DFT results

r²SCAN run on Zn16Hf15VO48 in No. 1 finished: D_calc = 8.13 g cm⁻³, energy relative to the most stable decomposition products = 74 meV/atom, cohesive energy per atom = 6.07 eV atom⁻¹